Simulation summary

* pristine (0001) facet of β-phase Si$_{3}$N$_{4}$, surface Si atom (bonded to 3 N, and to N of the adsorbate; 0.2 Å below the adsorbate-free surface's top heavy atom; Si-N 1.63 to 1.79 Å, Si-adsorbate N 1.86 Å) beside intact adsorbed SiH2(NEt2)2, surface coverage 0.67 nm⁻²: PBEsol ΔSCF on r2SCAN+rVV10 geometries (remark: its lab check passed, but had no case like this; the surface is metastable, as it has a lower form; partly dissociated, with a bond stretched by over 18%; at best metastable, as a reacted form is lower) binding energy E$_{b}$ of the silicon 2p3/2 level with respect to the vacuum level of the surface without adsorbates (calibrated to one measured line) 106.68 eV, Si 2p3/2 CLS relative to the substrate component -0.04 eV
* bare Si(111), with adatoms and rest atoms (2×2), surface Si atom (bonded to 3 Si, and to Cl of the adsorbate; 1.2 Å below the adsorbate-free surface's top heavy atom) beside reacted ZrCl4 (split into Cl3Zr (on Si) and Cl (on Si)), coverage 0.65 per nm²: r2SCAN ΔSCF on r2SCAN+rVV10 geometries (remark: its lab check passed, but had no case like this; the real surface's full reconstruction is left out; other products may be lower) binding energy E$_{b}$ of the silicon 2p3/2 level with respect to the vacuum level of the surface without adsorbates (calibrated to one measured line) 105.00 eV, Si 2p3/2 CLS relative to the substrate component 0.92 eV, Si 2p3/2 CLS in the initial-state approximation, relative to the substrate peak 0.66 eV, Si 2p3/2 XPS shift due to final-state effects, measured from the substrate's own peak 0.26 eV